Computed values

| formula | symmetry | theory | K0 [GPa] |
|---|---|---|---|
| Rb2CaZn2SeS3 | Cm | DFT-PBEsol | 32 |
| MoGaO4 | I4_1/a | MACE-MPA-0 (machine-learned potential) | 206 |